DFT results

AgHg2GaS4 in I-42m, +2% biaxial strain in the (001) plane
functional: PET-OMat-S (machine-learned potential)
remark: without LO-TO splitting
highest-frequency Γ mode without LO–TO splitting: 307 cm-1

rock-salt zirconium nitride in Fm-3m, (111) in-plane biaxial strain of -2.4%, no out-of-plane cell relaxation
functional: LAK
density of states N(E) averaged over approximately EF ± 0.2 eV: 0.314 states/eV per atom
Fermi-surface average of vF: 10.47 10⁵ m/s
strain energy: 27.18 meV/atom
⟨σ∥⟩ (tension positive): -15.25 GPa

NNi3Sn in Pm-3m, (111) in-plane biaxial strain of -1.5%
functional: DFT (r2SCAN)
density of states N(E) averaged over approximately EF ± 0.2 eV: 0.613 states/eV per atom
strain energy: 2.550 meV/atom
⟨σ∥⟩ (tension positive): -2.355 GPa

ordered Hf0.5Zr0.5O2 in P-4m2, pressure: 5 GPa
functional: PET-MAD-S 1.6 (machine-learned potential)
average κL at 300 K: 5.109 W/mK
basal-plane (⊥ c) lattice thermal conductivity at T = 300 K: 5.469 W/mK
c-axis phonon thermal conductivity κph at T = 300 K: 4.389 W/mK
lattice thermal conductivity (κxx + κyy + κzz)/3 at 300 K with one isotope per element: 5.118 W/mK

Ba2BiO6Sc in R-3, (0001) in-plane biaxial strain of +1%
functional: DFT-PBEsol
mean atomic volume: 14.7 Å3/atom

Al4AuCu in I422
functional: hybrid DFT (HSE06)
theoretical bandgap energy: 0.00 eV

AgLa5 in P4/mmm, (110) in-plane biaxial strain of +3%
functional: vdW-DF-cx
mean atomic volume: 32.2 Å3/atom

L12 Pt3Zr in Pm-3m
functional: TPSS
density of states N(E) averaged over approximately EF ± 0.4 eV: 0.323 states/eV per atom

CuPt2Zn in I4/mmm
functional: HSE12s
density of states N(E) averaged over approximately EF ± 0.2 eV: 0.243 states/eV per atom
Fermi-surface average of vF: 11.51 10⁵ m/s

Co4Ga3Mn in R-3m
functional: DFT (r2SCAN)
theoretical bandgap energy: 0.00 eV

CsH2PdRb in R3m
functional: DFT-PBEsol
bulk elastic modulus: 13 GPa

Cs2YbCl4 in I4/mmm
functional: WC
theoretical direct gap Eg,dir: 0.557 eV